{"formula": "B-tantalum pentoxide", "case": "manganese substituting for tantalum", "xc": "HSE", "shortest Mn–O separation, defect charge +2 [Å]": 1.77, "Δr(Mn) from the lattice site, q = +2 [Å]": 0.29, "shortest Mn–O separation, defect charge +1 [Å]": 1.78, "Δr(Mn) from the lattice site, q = +1 [Å]": 0.26, "shortest Mn–O separation, defect charge 0 [Å]": 1.82, "Δr(Mn) from the lattice site, q = 0 [Å]": 0.20}
{"formula": "ZrO2", "sg": "P42/nmc", "case": "Mn on Zr's site", "xc": "DD-RSH-CAM", "shortest Mn–O separation, defect charge +2 [Å]": 1.70, "Δr(Mn) from the lattice site, q = +2 [Å]": 0.53, "shortest Mn–O separation, defect charge 0 [Å]": 1.86, "Δr(Mn) from the lattice site, q = 0 [Å]": 0.40, "shortest Mn–O separation, defect charge -1 [Å]": 1.90, "Δr(Mn) from the lattice site, q = -1 [Å]": 0.31}
{"formula": "indium gallium zinc oxide (ZnInGaO4)", "sg": "R3m", "case": "manganese substituting for indium", "xc": "HSE", "remark": "this charge state isn't settled", "shortest Mn–O separation, defect charge +1 [Å]": 1.95, "Δr(Mn) from the lattice site, q = +1 [Å]": 0.01, "shortest Mn–O separation, defect charge 0 [Å]": 1.99, "Δr(Mn) from the lattice site, q = 0 [Å]": 0.01, "shortest Mn–O separation, defect charge -1 [Å]": 2.21, "Δr(Mn) from the lattice site, q = -1 [Å]": 0.02}
{"formula": "rutile TiO2", "sg": "P42/mnm", "case": "Mn on Ti's site", "xc": "r²SCAN", "remark": "this charge state isn't settled", "shortest Mn–O separation, defect charge +3 [Å]": 1.70, "Δr(Mn) from the lattice site, q = +3 [Å]": 0.22, "shortest Mn–O separation, defect charge -1 [Å]": 1.94, "Δr(Mn) from the lattice site, q = -1 [Å]": 0.00, "shortest Mn–O separation, defect charge -2 [Å]": 2.03, "Δr(Mn) from the lattice site, q = -2 [Å]": 0.00}